Within r²SCAN, BaIr<sub>4</sub>Sb<sub>12</sub> [Im-3, #204] is found to have a bulk modulus of 97 GPa.
Ga<sub>3</sub>Mn [P4<sub>2</sub>/mnm, #136] was studied in r²SCAN, where its maximum magnetic moment on an individual atom equals 2.08 Bohr magnetons, its μ<sub>0M</sub> equals 0.00 T, its abs((N_↑ − N_↓)/(N_↑ + N_↓)) at E<sub>F</sub> equals 0.00 % and its energy change from FM to the most stable non-FM ordering equals -39 meV per magnetic atom.